Calculated properties

InGaZnO₄ (amorphous, low density, 4.75 g/cm³), O atom (bonded to 1 In and 2 Ga; 3.66 Å from the defect) at interstitial H (charge -1; as a hydroxyl; nearest metals Ga at 2.4 Å, In at 2.5 Å, In at 2.6 Å, In at 2.8 Å and Ga at 3.0 Å)
functional: HSE06 on r2SCAN geometries
remark: such values missed their lab check; a learned potential made the glass; it may ionize in a larger cell; metals trap two of the electrons, and in HSE06 such forms are almost never as stable as charge +1
¹⁷O NMR quadrupolar coupling parameter C_Q: 5.42 MHz